crystal, space group, system, functional, remark, N(E) within ~0.2 eV of E_F [states/eV per atom]
La₂Pd₃IrGe₄, P4mm, -, AM05, -, 0.592
Zr₆VTe₂, P6̄2m, -, PBE, -, 0.912
ordered MoS₁.₅Se₀.₅, -, "isolated sheet, fixed Sn₂S₃Se cell", MS2, doubtful, 0.353
Ta₂Nb₂CN₃, I4/mmm, -, revTPSS, -, 0.457